First-principles data

According to DFT-PBEsol, NaCuSe (space group P4/nmm) (+1.2% uniaxial strain along [110]) has a lowest optical-branch frequency at the BZ center (negative for an imaginary mode) of 46.07 cm⁻¹.
At the DFT-PBE level, ordered Al0.5In0.5Cu (space group P2/m) shows a lowest optical-branch frequency at the BZ center (negative for an imaginary mode) of 23.29 cm⁻¹.
According to DFT-PBEsol, alpha-tungsten carbide (in the WN lattice) has a lowest optical-branch frequency at the BZ center (negative for an imaginary mode) of 583.5 cm⁻¹.
According to DFT-PBEsol, CZTSe (space group I-42m) (2 GPa) has a lowest optical-branch frequency at the BZ center (negative for an imaginary mode) of 52.15 cm⁻¹.
According to DFT-PBEsol, LiZnPSe4 (space group I-4) has a lowest optical-branch frequency at the BZ center (negative for an imaginary mode) of 46.56 cm⁻¹.
According to PET-OMat-S (machine-learned potential), MgFeF4 (space group Cmmm) has a lowest optical-branch frequency at the BZ center (negative for an imaginary mode) of 63.60 cm⁻¹.
According to MACE-MPA-0 (machine-learned potential), LuTiTeO6 (space group P312) has a lowest optical-branch frequency at the BZ center (negative for an imaginary mode) of 89.44 cm⁻¹.
According to DFT-PBE, BAlP2 (space group P-4m2) has a lowest optical-branch frequency at the BZ center (negative for an imaginary mode) of 190.9 cm⁻¹.
At the DFT-PBE level, In4AsSb3 (space group P-4m2) (at 1 GPa) shows a lowest optical-branch frequency at the BZ center (negative for an imaginary mode) of 36.72 cm⁻¹.
According to DFT-r2SCAN, AgThCuS3 (space group Cmcm) (in the KThCuS3 lattice) has a lowest optical-branch frequency at the BZ center (negative for an imaginary mode) of 31.91 cm⁻¹.
At the PET-OMAD-S (machine-learned potential) level, NaBi2 (space group Fd-3m) shows a lowest optical-branch frequency at the BZ center (negative for an imaginary mode) of 15.29 cm⁻¹.
According to DFT-PBEsol, scheelite-type sodium perrhenate has a lowest optical-branch frequency at the BZ center (negative for an imaginary mode) of 75.43 cm⁻¹, a ⟨ε∞⟩ of 3.088, an isotropically averaged refractive index n(λ → ∞) of 1.757 and a birefringence (ne − no) of 0.081.
According to PET-OMAD-S (machine-learned potential), LiC6 (space group P6/mmm) (+3% isotropic strain within the (0001) plane) has a lowest optical-branch frequency at the BZ center (negative for an imaginary mode) of 275.4 cm⁻¹.
According to MACE-MPA-0 (machine-learned potential), ordered Sr0.5Ca0.5Al2Si2 (space group P2/m) has a lowest optical-branch frequency at the BZ center (negative for an imaginary mode) of 109.2 cm⁻¹.
According to PET-OMat-S (machine-learned potential), GeScSbSe4 (space group I-4m2) has a lowest optical-branch frequency at the BZ center (negative for an imaginary mode) of -123.3 cm⁻¹.
According to revTPSS, NbMo2 (space group I4/mmm) has a lowest optical-branch frequency at the BZ center (negative for an imaginary mode) of 202.2 cm⁻¹.